{"compound": "Rb4MgF6", "space_group": "R-3c", "method": "HSE06", "calculated minimum direct band gap [eV]": 7.85}
{"compound": "Na11La3H8O6", "space_group": "Cmmm", "method": "HSE06", "calculated minimum direct band gap [eV]": 4.65, "mass per unit volume [g/cm³]": 3.11}